According to r2SCAN+rVV10, 2H-tungsten(IV) telluride (under 3 GPa) has an optical transition energy (median) of 3.633 eV.
According to r²SCAN, AlB2Ga2N5 (Imm2) has an optical transition energy (median) of 9.751 eV.
At the GGA-PBEsol level, SrPb2Te3 (P-3m1) (on the lattice of SrCa2Te3) shows an optical transition energy (median) of 2.876 eV.
According to HSE06+BSE, SiH4 (silicon tetrahydride) (C2/c) has an optical transition energy (median) of 6.989 eV.
At the r2SCAN+rVV10 level, Bi3SbSe2Te4 (Pm) shows an optical transition energy (median) of 2.367 eV.
According to r²SCAN, GeO8Sn3 (Immm) (biaxially strained by -2.4% in the (001) plane, cell otherwise fixed) has an optical transition energy (median) of 10.73 eV, an E_strain of 28.79 meV per atom and a mean in-plane stress σ_∥ (positive = tensile) of -17.18 GPa.
At the HSE06+BSE level, Ga2GeMgO6 (R3) shows an optical transition energy (median) of 9.767 eV.
According to r²SCAN, CaO3Sb (R-3) has an optical transition energy (median) of 6.510 eV.